Calculated properties

crystal, symmetry, functional, remark, Pugh's ratio B/G, longitudinal sound velocity [km/s], transverse sound velocity [km/s], average sound velocity [km/s], Debye temp. [K], minimum phonon thermal conductivity [W m⁻¹ K⁻¹]
CuZnS2, "R3m, No. 160", r2SCAN, "metallic, and in good metals electrons carry most of the heat", 2.89, 5.28, 2.57, 2.89, 326, 0.83
Ca2Pd4CuGa3, "P-4m2, No. 115", r2SCAN, "metallic, and in good metals electrons carry most of the heat", 4.01, 4.30, 1.86, 2.10, 238, 0.64
CuNi5S8, "F-43m, No. 216", r2SCAN, "metallic, and in good metals electrons carry most of the heat", 2.48, 5.82, 2.98, 3.34, 400, 1.1
Sc3Sn, "Pm-3m, No. 221", r2SCAN, "metallic, and in good metals electrons carry most of the heat", 1.52, 5.35, 3.16, 3.50, 367, 0.80
CaAl2Si2-type BaCd2As2, P-3m1, r2SCAN+rVV10, -, 1.74, 3.87, 2.20, 2.45, 242, 0.51
CuSc5Se8, "F-43m, No. 216", r2SCAN, -, 3.00, 4.64, 2.23, 2.51, 258, 0.60
Sc4NiCu, "F-43m, No. 216", r2SCAN, "metallic, and in good metals electrons carry most of the heat", 3.18, 5.10, 2.40, 2.70, 301, 0.77
simmonsite Na2LiAlF6, -, r2SCAN, -, 1.80, 6.07, 3.43, 3.81, 521, 1.5